Computed values

Al$_4$Ge$_3$SiSe$_4$ [P3m1, #156] / HSE06 hybrid DFT / calculated least direct gap 1.32 eV / calculated band gap with spin-orbit coupling 0.58 eV